Computed values

CH3O* → HCHO* + H* on Ir(100) | RPBE//rev-vdW-DF2 (remark: not checked against measurements) | reaction energy (each species adsorbed separately) -0.15 eV
splitting of CCCHC(O)CO* into co-products CCCHCO* and CO* on the (100) face of rhodium | rev-vdW-DF2 (remark: not checked against measurements) | reaction energy (each species adsorbed separately) -0.98 eV